Computed values

r²SCAN+U gives ZnV3O8 in C2/c a density ρ of 3.88 g cm⁻³ and an energy relative to the most stable decomposition products of -3 meV atom⁻¹.
r2SCAN gives Ni6Zn5As2 in R-3m a density ρ of 8.33 g cm⁻³, a cohesive energy (E_coh) of 3.35 eV/atom and a DOS(EF) of 0.552 per eV per atom.
r²SCAN+rVV10 predicts that Ba2CuP in P63/mmc has a density ρ of 4.19 g cm⁻³, an energy relative to the most stable decomposition products of 122 meV atom⁻¹, a cohesive energy (E_coh) of 3.71 eV/atom and a DOS(EF) of 0.18 per eV per atom.
r2SCAN predicts that Cs2AgVS4 in Fddd has a density ρ of 3.63 g cm⁻³, an energy relative to the most stable decomposition products of -52 meV atom⁻¹ and a cohesive energy (E_coh) of 3.76 eV/atom.
r2SCAN predicts that AlAsO4 in Cmmm has a density ρ of 5.13 g cm⁻³ and a cohesive energy (E_coh) of 5.14 eV/atom. As measured, AlAsO4 (trigonal, P3121) has a density of 3.36 g/cm³ (293 K, X-ray density).
r²SCAN+U gives HgMnTeO6 in P-31c a density ρ of 7.17 g cm⁻³ and an energy relative to the most stable decomposition products of -40 meV atom⁻¹.
r2SCAN predicts that chalcopyrite CuAlS2 in I-42d has a density ρ of 3.50 g cm⁻³, an energy relative to the most stable decomposition products of -62 meV atom⁻¹ and a cohesive energy (E_coh) of 4.32 eV/atom. When it is measured, the density is 3.45 g/cm³.
r2SCAN predicts that Ba2MgMoO6 in Fm-3m has a density ρ of 6.15 g cm⁻³, an energy relative to the most stable decomposition products of -38 meV atom⁻¹ and a cohesive energy (E_coh) of 5.73 eV/atom.
r2SCAN predicts that Zr6SiSb2 in Immm has a density ρ of 6.99 g cm⁻³, an energy relative to the most stable decomposition products of 59 meV atom⁻¹, a cohesive energy (E_coh) of 5.63 eV/atom and a DOS(EF) of 0.71 per eV per atom.
r²SCAN+rVV10 predicts that CaSnTe2 in R-3m has a density ρ of 5.29 g cm⁻³, an energy relative to the most stable decomposition products of 51 meV atom⁻¹ and a cohesive energy (E_coh) of 3.70 eV/atom.
r2SCAN predicts that CsBaSr2Mg7Al9N16 in P1 has a density ρ of 3.95 g cm⁻³ and an energy relative to the most stable decomposition products of 10 meV atom⁻¹.
r2SCAN gives AlHfO3F in Pc a density ρ of 6.95 g cm⁻³, an energy relative to the most stable decomposition products of 109 meV atom⁻¹ and a cohesive energy (E_coh) of 6.80 eV/atom.
r²SCAN+rVV10 predicts that 2H-TaTe2 has a density ρ of 8.75 g cm⁻³ and an energy relative to the most stable decomposition products of 24 meV atom⁻¹. Measurements on TaTe2 (phase not stated) find a density of 9.4 g/cm³ (monoclinic).
r2SCAN predicts that Co2SiP5 in C2/m has a density ρ of 4.32 g cm⁻³, an energy relative to the most stable decomposition products of 95 meV atom⁻¹, a cohesive energy (E_coh) of 4.26 eV/atom and a DOS(EF) of 0.16 per eV per atom.
r2SCAN predicts that Ba4Al5SiAsO12 in I-4 has a density ρ of 3.79 g cm⁻³, an energy relative to the most stable decomposition products of 7 meV atom⁻¹ and a cohesive energy (E_coh) of 6.05 eV/atom.
PBEsol predicts that Zr3Ir3SiP2 in P-62m has a density ρ of 11.35 g cm⁻³ and a DOS(EF) of 0.80 per eV per atom.
r2SCAN predicts that Zn2Au3TaO6 in C2/m has a density ρ of 10.62 g cm⁻³, an energy relative to the most stable decomposition products of 85 meV atom⁻¹ and a cohesive energy (E_coh) of 4.60 eV/atom.
r2SCAN gives alpha-GaO(OH) in Pnma a density ρ of 5.20 g cm⁻³, an energy relative to the most stable decomposition products of -13 meV atom⁻¹ and a cohesive energy (E_coh) of 4.44 eV/atom. Experimentally, GaO(OH) (Pnma) has a density of 5.2 g/cm³ (orthorhombic).
r2SCAN predicts that Zr5ZnGe3 in P6_3/mcm has a density ρ of 7.24 g cm⁻³, an energy relative to the most stable decomposition products of 44 meV atom⁻¹, a cohesive energy (E_coh) of 5.38 eV/atom and a DOS(EF) of 0.64 per eV per atom.
r2SCAN predicts that CsC8 in P6/mmm has a density ρ of 2.96 g cm⁻³, an energy relative to the most stable decomposition products of -20 meV atom⁻¹, a cohesive energy (E_coh) of 6.92 eV/atom and a DOS(EF) of 0.21 per eV per atom.
r²SCAN+rVV10 gives ordered Sr0.5Ca0.5HfO3 in P2_1/m a density ρ of 7.37 g cm⁻³, an energy relative to the most stable decomposition products of 11 meV atom⁻¹ and a cohesive energy (E_coh) of 7.16 eV/atom.
r²SCAN+rVV10 gives CsHf6Te2Se2 in P4mm a density ρ of 8.91 g cm⁻³, an energy relative to the most stable decomposition products of 41 meV atom⁻¹, a cohesive energy (E_coh) of 5.59 eV/atom and a DOS(EF) of 0.43 per eV per atom.
PBEsol predicts that CaLaCoNiAl4 in P2_1/m has a density ρ of 4.62 g cm⁻³, an energy relative to the most stable decomposition products of 28 meV atom⁻¹ and a DOS(EF) of 0.47 per eV per atom.
r2SCAN predicts that Ca7MnHf6N14 in R-3 has a density ρ of 7.46 g cm⁻³, an energy relative to the most stable decomposition products of 29 meV atom⁻¹ and a cohesive energy (E_coh) of 6.05 eV/atom.